{"formula": "rhombohedral Ba6MoO12W", "sg": "R-3, no. 148", "case": "+2% biaxial strain in the (10-10) plane, other dimensions held", "xc": "DFT-HSE06", "calculated band gap [eV]": 3.94}
{"formula": "Sc3CuO", "sg": "Cmcm", "case": "+1% uniaxial strain along [100]", "xc": "WC", "calculated band gap [eV]": 0.00}
{"formula": "MgGa2GeO6", "sg": "R3", "case": "on the lattice of MgGa2SnO6", "xc": "rSCAN", "calculated band gap [eV]": 3.01}
{"formula": "Ir2Co2PdAl5", "sg": "C2/m", "xc": "MS1", "calculated band gap [eV]": 0.00}
{"formula": "monoclinic CoCu4Pt3", "sg": "C2/m, no. 12", "xc": "DFT-HSE06", "calculated band gap [eV]": 0.00}
{"formula": "orthorhombic HfNO2Sc", "sg": "I212121, no. 24", "case": "+1% biaxial strain in the (001) plane", "xc": "DFT (LDA)", "calculated band gap [eV]": 2.06}
{"formula": "trigonal PtS3Se3Sn2", "sg": "P3m1, no. 156", "case": "at 1.5 GPa", "xc": "rev-vdW-DF2", "calculated band gap [eV]": 0.00}
{"formula": "monoclinic Fe2Pd5", "sg": "C2/c, no. 15", "case": "-2.4% uniaxial strain along [010], other dimensions held", "xc": "DFT-PBEsol", "calculated band gap [eV]": 0.00}